Calculated properties

Q: What does scalar-relativistic MP2 give for a two-atom system of uncharged Cr and Ba in free space (lowest-energy state found, zero impact parameter, as a function of c.m. collision energy) (remark: not checked against measurements)?
A: The distance of closest approach (at 3000 eV) is 0.4423 Å.

Q: What does scalar-relativistic Hartree-Fock give for a two-atom system of uncharged Ti and As in free space (lowest-energy state found, zero impact parameter, as a function of c.m. collision energy) (remark: not checked against measurements)?
A: The distance of closest approach (at 3000 eV) is 0.3739 Å.

Task: estimate the scalar-relativistic ωB97M-V result for a two-atom system of uncharged K and Ti in free space (lowest-energy state found, zero impact parameter, as a function of c.m. collision energy) (remark: not checked against measurements).
Answer: distance of closest approach (at 1 eV) 2.223 Å, distance of closest approach (at 3 eV) 1.900 Å, distance of closest approach (at 10 eV) 1.572 Å, distance of closest approach (at 30 eV) 1.276 Å, distance of closest approach (at 100 eV) 0.954 Å and distance of closest approach (at 300 eV) 0.716 Å

Task: estimate the scalar-relativistic MP2 result for a two-atom system of uncharged Tc and Bi in free space (lowest-energy state found, zero impact parameter, as a function of c.m. collision energy) (remark: not checked against measurements; lacks spin-orbit coupling, which matters here; less sure, as one determinant describes the pair poorly).
Answer: distance of closest approach (at 10 eV) 1.785 Å and distance of closest approach (at 30 eV) 1.558 Å

Q: What does scalar-relativistic LDA give for a two-atom system of uncharged Ga and Kr in free space (lowest-energy state found, zero impact parameter, as a function of c.m. collision energy) (remark: not checked against measurements)?
A: The distance of closest approach (at 1 eV) is 2.231 Å, the distance of closest approach (at 3 eV) is 1.965 Å, the distance of closest approach (at 10 eV) is 1.647 Å, the distance of closest approach (at 30 eV) is 1.360 Å, the distance of closest approach (at 100 eV) is 1.057 Å and the distance of closest approach (at 300 eV) is 0.816 Å.

Task: estimate the scalar-relativistic LDA result for an isolated pair of neutral Nb and Mo atoms (lowest electronic state found, head-on collision, by centre-of-mass energy) (remark: not checked against measurements).
Answer: distance of closest approach (at 1 eV) 1.550 Å, distance of closest approach (at 3 eV) 1.519 Å, distance of closest approach (at 10 eV) 1.437 Å, distance of closest approach (at 30 eV) 1.305 Å, distance of closest approach (at 100 eV) 1.103 Å and distance of closest approach (at 300 eV) 0.899 Å

Task: estimate the scalar-relativistic PBE0 result for a two-atom system of uncharged S and Fe in free space (lowest-energy state found, zero impact parameter, as a function of c.m. collision energy) (remark: not checked against measurements).
Answer: distance of closest approach (at 1 eV) 1.548 Å, distance of closest approach (at 3 eV) 1.487 Å, distance of closest approach (at 10 eV) 1.339 Å, distance of closest approach (at 30 eV) 1.134 Å, distance of closest approach (at 100 eV) 0.884 Å and distance of closest approach (at 300 eV) 0.686 Å

Task: estimate the scalar-relativistic ωB97M-V result for a two-atom system of uncharged Ni and Ba in free space (lowest-energy state found, zero impact parameter, as a function of c.m. collision energy) (remark: not checked against measurements).
Answer: distance of closest approach (at 1000 eV) 0.635 Å and distance of closest approach (at 3000 eV) 0.4556 Å

Task: estimate the scalar-relativistic r²SCAN result for a two-atom system of uncharged Mg and Zr in free space (lowest-energy state found, zero impact parameter, as a function of c.m. collision energy) (remark: not checked against measurements; r2SCAN's free Zr atom has a configuration that isn't the lowest in CCSD(T)).
Answer: distance of closest approach (at 1 eV) 2.201 Å, distance of closest approach (at 3 eV) 1.964 Å, distance of closest approach (at 10 eV) 1.620 Å, distance of closest approach (at 30 eV) 1.309 Å and distance of closest approach (at 100 eV) 0.993 Å

Q: What does scalar-relativistic r²SCAN give for an isolated pair of neutral Cu and Ga atoms (lowest electronic state found, head-on collision, by centre-of-mass energy) (remark: not checked against measurements)?
A: The distance of closest approach (at 1000 eV) is 0.554 Å and the distance of closest approach (at 3000 eV) is 0.3892 Å.

Task: estimate the scalar-relativistic MP2 result for a two-atom system of uncharged Be and O in free space (lowest-energy state found, zero impact parameter, as a function of c.m. collision energy) (remark: not checked against measurements).
Answer: distance of closest approach (at 1000 eV) 0.1801 Å

Task: estimate the scalar-relativistic MP2 result for a two-atom system of uncharged Mn and Os in free space (lowest-energy state found, zero impact parameter, as a function of c.m. collision energy) (remark: not checked against measurements; lacks spin-orbit coupling, which matters here; less sure, as one determinant describes the pair poorly).
Answer: distance of closest approach (at 3 eV) 1.771 Å

Q: What does scalar-relativistic ωB97M-V give for a two-atom system of uncharged Fe and Hg in free space (lowest-energy state found, zero impact parameter, as a function of c.m. collision energy) (remark: not checked against measurements)?
A: The distance of closest approach (at 1000 eV) is 0.655 Å and the distance of closest approach (at 3000 eV) is 0.4768 Å.

Task: estimate the scalar-relativistic MP2 result for a two-atom system of uncharged V and Mn in free space (lowest-energy state found, zero impact parameter, as a function of c.m. collision energy) (remark: not checked against measurements; far from CCSD(T), as second order isn't enough).
Answer: distance of closest approach (at 30 eV) 1.039 Å

Task: estimate the scalar-relativistic r²SCAN result for a two-atom system of uncharged Sr and Sb in free space (lowest-energy state found, zero impact parameter, as a function of c.m. collision energy) (remark: not checked against measurements).
Answer: distance of closest approach (at 1000 eV) 0.696 Å and distance of closest approach (at 3000 eV) 0.4889 Å

Task: estimate the scalar-relativistic CCSD(T) result for a two-atom system of uncharged Ni and Br in free space (lowest-energy state found, zero impact parameter, as a function of c.m. collision energy) (remark: not checked against measurements).
Answer: distance of closest approach (at 1000 eV) 0.575 Å

Task: estimate the scalar-relativistic CCSD(T) result for a two-atom system of uncharged Ne and La in free space (lowest-energy state found, zero impact parameter, as a function of c.m. collision energy) (remark: not checked against measurements).
Answer: distance of closest approach (at 1 eV) 2.215 Å, distance of closest approach (at 3 eV) 1.900 Å, distance of closest approach (at 10 eV) 1.584 Å, distance of closest approach (at 100 eV) 0.974 Å, distance of closest approach (at 300 eV) 0.747 Å and distance of closest approach (at 1000 eV) 0.510 Å

Q: What does scalar-relativistic PBE0 give for a two-atom system of uncharged F and Rb in free space (lowest-energy state found, zero impact parameter, as a function of c.m. collision energy) (remark: not checked against measurements)?
A: The distance of closest approach (at 1000 eV) is 0.4396 Å and the distance of closest approach (at 3000 eV) is 0.2869 Å.

Q: What does scalar-relativistic ωB97M-V give for a two-atom system of uncharged Na and Ge in free space (lowest-energy state found, zero impact parameter, as a function of c.m. collision energy) (remark: not checked against measurements)?
A: The distance of closest approach (at 1000 eV) is 0.4435 Å and the distance of closest approach (at 3000 eV) is 0.2922 Å.

Q: What does scalar-relativistic Hartree-Fock give for a two-atom system of uncharged O and As in free space (lowest-energy state found, zero impact parameter, as a function of c.m. collision energy) (remark: not checked against measurements)?
A: The distance of closest approach (at 1000 eV) is 0.4044 Å and the distance of closest approach (at 3000 eV) is 0.2595 Å.

Task: estimate the scalar-relativistic r²SCAN result for a two-atom system of uncharged Se and W in free space (lowest-energy state found, zero impact parameter, as a function of c.m. collision energy) (remark: not checked against measurements; lacks spin-orbit coupling, which matters here).
Answer: distance of closest approach (at 1 eV) 1.774 Å, distance of closest approach (at 3 eV) 1.717 Å, distance of closest approach (at 10 eV) 1.591 Å, distance of closest approach (at 30 eV) 1.406 Å, distance of closest approach (at 100 eV) 1.149 Å and distance of closest approach (at 300 eV) 0.908 Å

Q: What does scalar-relativistic Hartree-Fock give for a two-atom system of uncharged C and Ba in free space (lowest-energy state found, zero impact parameter, as a function of c.m. collision energy) (remark: not checked against measurements)?
A: The distance of closest approach (at 1 eV) is 1.849 Å, the distance of closest approach (at 3 eV) is 1.694 Å, the distance of closest approach (at 10 eV) is 1.415 Å, the distance of closest approach (at 30 eV) is 1.176 Å, the distance of closest approach (at 100 eV) is 0.913 Å and the distance of closest approach (at 300 eV) is 0.664 Å.

Q: What does scalar-relativistic LDA give for a two-atom system of uncharged Al and Cr in free space (lowest-energy state found, zero impact parameter, as a function of c.m. collision energy) (remark: not checked against measurements)?
A: The distance of closest approach (at 1000 eV) is 0.4316 Å and the distance of closest approach (at 3000 eV) is 0.2826 Å.

Task: estimate the scalar-relativistic LDA result for a two-atom system of uncharged V and Ru in free space (lowest-energy state found, zero impact parameter, as a function of c.m. collision energy) (remark: not checked against measurements).
Answer: distance of closest approach (at 1000 eV) 0.590 Å and distance of closest approach (at 3000 eV) 0.4081 Å

Q: What does scalar-relativistic MP2 give for a two-atom system of uncharged Sb and Pt in free space (lowest-energy state found, zero impact parameter, as a function of c.m. collision energy) (remark: not checked against measurements; lacks spin-orbit coupling, which matters here)?
A: The distance of closest approach (at 1 eV) is 1.879 Å, the distance of closest approach (at 3 eV) is 1.823 Å, the distance of closest approach (at 10 eV) is 1.693 Å, the distance of closest approach (at 30 eV) is 1.512 Å and the distance of closest approach (at 100 eV) is 1.264 Å.

Task: estimate the scalar-relativistic PBE0 result for a two-atom system of uncharged Te and W in free space (lowest-energy state found, zero impact parameter, as a function of c.m. collision energy) (remark: not checked against measurements; lacks spin-orbit coupling, which matters here).
Answer: distance of closest approach (at 1 eV) 1.983 Å, distance of closest approach (at 3 eV) 1.909 Å, distance of closest approach (at 10 eV) 1.755 Å, distance of closest approach (at 30 eV) 1.548 Å and distance of closest approach (at 100 eV) 1.260 Å

Q: What does scalar-relativistic Hartree-Fock give for a two-atom system of uncharged Rb and Ta in free space (lowest-energy state found, zero impact parameter, as a function of c.m. collision energy) (remark: not checked against measurements; lacks spin-orbit coupling, which matters here)?
A: The distance of closest approach (at 1 eV) is 2.709 Å, the distance of closest approach (at 3 eV) is 2.236 Å, the distance of closest approach (at 10 eV) is 1.847 Å, the distance of closest approach (at 30 eV) is 1.529 Å and the distance of closest approach (at 100 eV) is 1.207 Å.

Task: estimate the scalar-relativistic r²SCAN result for a two-atom system of uncharged Rh and Pd in free space (lowest-energy state found, zero impact parameter, as a function of c.m. collision energy) (remark: not checked against measurements).
Answer: distance of closest approach (at 1 eV) 1.859 Å, distance of closest approach (at 3 eV) 1.770 Å, distance of closest approach (at 10 eV) 1.607 Å, distance of closest approach (at 30 eV) 1.401 Å, distance of closest approach (at 100 eV) 1.149 Å and distance of closest approach (at 300 eV) 0.919 Å

Task: estimate the scalar-relativistic ωB97M-V result for an isolated pair of neutral Y and Hg atoms (lowest electronic state found, head-on collision, by centre-of-mass energy) (remark: not checked against measurements).
Answer: distance of closest approach (at 1 eV) 2.450 Å, distance of closest approach (at 3 eV) 2.188 Å, distance of closest approach (at 10 eV) 1.851 Å, distance of closest approach (at 30 eV) 1.541 Å, distance of closest approach (at 100 eV) 1.229 Å and distance of closest approach (at 300 eV) 0.974 Å

Task: estimate the scalar-relativistic LDA result for a two-atom system of uncharged Mn and Tc in free space (lowest-energy state found, zero impact parameter, as a function of c.m. collision energy) (remark: not checked against measurements).
Answer: distance of closest approach (at 1 eV) 1.460 Å, distance of closest approach (at 3 eV) 1.420 Å, distance of closest approach (at 10 eV) 1.326 Å, distance of closest approach (at 30 eV) 1.188 Å, distance of closest approach (at 100 eV) 0.987 Å and distance of closest approach (at 300 eV) 0.792 Å

Q: What does scalar-relativistic CCSD(T) give for a two-atom system of uncharged Ne and Bi in free space (lowest-energy state found, zero impact parameter, as a function of c.m. collision energy) (remark: not checked against measurements; lacks spin-orbit coupling, which matters here)?
A: The distance of closest approach (at 1 eV) is 2.357 Å, the distance of closest approach (at 3 eV) is 1.990 Å, the distance of closest approach (at 10 eV) is 1.580 Å, the distance of closest approach (at 30 eV) is 1.301 Å and the distance of closest approach (at 100 eV) is 1.026 Å.

Task: estimate the scalar-relativistic PBE0 result for a two-atom system of uncharged Cr and Au in free space (lowest-energy state found, zero impact parameter, as a function of c.m. collision energy) (remark: not checked against measurements).
Answer: distance of closest approach (at 1000 eV) 0.647 Å and distance of closest approach (at 3000 eV) 0.4656 Å